Compound & Space group & Method & Mean plasma energy ħω_p [eV] \\
\hline
cubic IrBe2Zn & Fm-3m, No. 225 & r2SCAN, from the Fermi surface & 8.17 \\
tetragonal HfGeTe & P4/nmm, No. 129 & r2SCAN, from the Fermi surface & 3.65 \\
tetragonal PdSeF & P4_2/mmc, No. 131 & r2SCAN+rVV10, from the Fermi surface & 4.78 \\